{"formula": "SnSi7", "sg": "P-43m", "case": "neutral Si-on-Sn antisite, 32-atom cell, Sn-rich", "xc": "r²SCAN", "remark": "doubtful: it includes the strain energy of another functional's geometry", "formation energy [eV]": -0.6}